Calculated properties

Crystal & System & Method & Remark & Result \\
\hline
amorphous Al3O3N & interstitial H, mean over sites & DFT-HSE06 & this method missed its lab check in oxides; a learned potential made the glass; only 2 of 6 sites gave a value & vertical level position in the gap measured from E$_V$, charge change 0 to +1 1.25 eV; vertical trap depth below the conduction band edge for q = 0 → +1 3.58 eV \\
a-Y$_{40}$O$_{60}$ & carbon substitutional on oxygen, mean over sites & DFT-HSE06 & this method missed its lab check; a learned potential made the glass; only 1 of 6 sites gave a value & vertical level position in the gap measured from E$_V$, charge change 0 to -1 4.81 eV; vertical trap depth below the conduction band edge for q = 0 → -1 0.60 eV \\
a-Ti$_{33.33}$O$_{66.67}$ & rhodium substitutional on titanium, mean over sites & DFT-HSE06 & this method missed its lab check; a learned potential made the glass & vertical level position in the gap measured from E$_V$, charge change -1 to 0 1.14 eV; vertical trap depth below the conduction band edge for q = -1 → 0 3.10 eV; vertical level position in the gap measured from E$_V$, charge change -2 to -1 1.67 eV; vertical trap depth below the conduction band edge for q = -2 → -1 2.57 eV; vertical level position in the gap measured from E$_V$, charge change -3 to -2 2.47 eV; vertical trap depth below the conduction band edge for q = -3 → -2 1.76 eV \\
a-Si$_{36.36}$N$_{18.18}$O$_{45.45}$ & carbon substitutional on oxygen, mean over sites & DFT-HSE06 & this method missed its lab check in oxides; a learned potential made the glass; HSE06 spreads holes too much in silica & vertical level position in the gap measured from E$_V$, charge change +2 to +1 2.31 eV; vertical trap depth below the conduction band edge for q = +2 → +1 3.15 eV; vertical level position in the gap measured from E$_V$, charge change +1 to 0 3.78 eV; vertical trap depth below the conduction band edge for q = +1 → 0 1.75 eV; vertical level position in the gap measured from E$_V$, charge change 0 to -1 4.32 eV; vertical trap depth below the conduction band edge for q = 0 → -1 1.16 eV \\
amorphous ZrO2 & interstitial Cu, mean over sites & DFT-HSE06 & this method missed its lab check; a learned potential made the glass; only 3 of 6 sites gave a value; often inside a band & vertical level position in the gap measured from E$_V$, charge change +2 to +3 -0.36 eV; vertical trap depth below the conduction band edge for q = +2 → +3 5.55 eV \\
a-Sn$_{33.33}$O$_{66.67}$ & interstitial chlorine, mean over sites & DFT-HSE06 & this method missed its lab check; a learned potential made the glass & vertical level position in the gap measured from E$_V$, charge change -1 to 0 0.35 eV; vertical trap depth below the conduction band edge for q = -1 → 0 1.96 eV \\
a-Al$_{40}$O$_{60}$ & tantalum substitutional on aluminum, mean over sites & DFT-HSE06 & this method missed its lab check; a learned potential made the glass & vertical level position in the gap measured from E$_V$, charge change +2 to +1 4.76 eV; vertical trap depth below the conduction band edge for q = +2 → +1 0.70 eV; vertical level position in the gap measured from E$_V$, charge change +1 to +2 1.69 eV; vertical trap depth below the conduction band edge for q = +1 → +2 3.78 eV; vertical level position in the gap measured from E$_V$, charge change 0 to +1 2.08 eV; vertical trap depth below the conduction band edge for q = 0 → +1 3.39 eV \\
a-Si$_{33.33}$O$_{66.67}$ & phosphorus substitutional on silicon, mean over sites & DFT-HSE06 & this method missed its lab check; a learned potential made the glass; HSE06 spreads holes too much in silica; often inside a band & vertical level position in the gap measured from E$_V$, charge change 0 to -1 7.52 eV; vertical trap depth below the conduction band edge for q = 0 → -1 -0.03 eV \\
a-Ta$_{28.57}$O$_{71.43}$ & interstitial oxygen, mean over sites & DFT-HSE06 & this method missed its lab check; a learned potential made the glass; only 3 of 6 sites gave a value & vertical level position in the gap measured from E$_V$, charge change 0 to +1 -0.04 eV; vertical trap depth below the conduction band edge for q = 0 → +1 4.97 eV \\
amorphous Si3N4 & interstitial Ag, mean over sites & DFT-HSE06 & this method missed its lab check in oxides; a learned potential made the glass & vertical level position in the gap measured from E$_V$, charge change 0 to +1 1.27 eV; vertical trap depth below the conduction band edge for q = 0 → +1 2.95 eV; vertical level position in the gap measured from E$_V$, charge change 0 to -1 3.41 eV; vertical trap depth below the conduction band edge for q = 0 → -1 0.89 eV \\
a-La$_{18.18}$Si$_{18.18}$O$_{63.64}$ & interstitial nitrogen, mean over sites & DFT-HSE06 & this method missed its lab check; a learned potential made the glass & vertical level position in the gap measured from E$_V$, charge change -1 to 0 1.35 eV; vertical trap depth below the conduction band edge for q = -1 → 0 4.48 eV; vertical level position in the gap measured from E$_V$, charge change -2 to -1 1.04 eV; vertical trap depth below the conduction band edge for q = -2 → -1 4.86 eV; vertical level position in the gap measured from E$_V$, charge change -2 to -3 4.45 eV; vertical trap depth below the conduction band edge for q = -2 → -3 1.38 eV \\
a-Sr$_{20}$Ti$_{20}$O$_{60}$ & arsenic substitutional on titanium, mean over sites & DFT-HSE06 & this method missed its lab check; a learned potential made the glass & vertical level position in the gap measured from E$_V$, charge change 0 to +1 1.30 eV; vertical trap depth below the conduction band edge for q = 0 → +1 3.50 eV; vertical level position in the gap measured from E$_V$, charge change 0 to -1 4.17 eV; vertical trap depth below the conduction band edge for q = 0 → -1 0.63 eV; vertical level position in the gap measured from E$_V$, charge change -1 to 0 0.50 eV; vertical trap depth below the conduction band edge for q = -1 → 0 4.30 eV \\
a-Na$_{22.22}$Si$_{22.22}$O$_{55.56}$ & cerium substitutional on silicon, mean over sites & DFT-HSE06 & this method missed its lab check; a learned potential made the glass; HSE06 spreads holes too much in silica; only 1 of 6 sites gave a value & vertical level position in the gap measured from E$_V$, charge change 0 to +1 -0.13 eV; vertical trap depth below the conduction band edge for q = 0 → +1 5.59 eV \\
a-Hf$_{33.33}$O$_{66.67}$ & interstitial cobalt, mean over sites & DFT-HSE06 & this method missed its lab check; a learned potential made the glass; only 1 of 5 sites gave a value & vertical level position in the gap measured from E$_V$, charge change +3 to +4 -0.80 eV; vertical trap depth below the conduction band edge for q = +3 → +4 6.35 eV \\
a-Sc$_{40}$O$_{60}$ & hafnium substitutional on scandium, mean over sites & DFT-HSE06 & this method missed its lab check; a learned potential made the glass; only 2 of 6 sites gave a value & vertical level position in the gap measured from E$_V$, charge change 0 to +1 3.77 eV; vertical trap depth below the conduction band edge for q = 0 → +1 1.64 eV \\
a-W$_{25}$O$_{75}$ & titanium substitutional on tungsten, mean over sites & DFT-HSE06 & this method missed its lab check; a learned potential made the glass & vertical level position in the gap measured from E$_V$, charge change -1 to -2 3.21 eV; vertical trap depth below the conduction band edge for q = -1 → -2 0.56 eV \\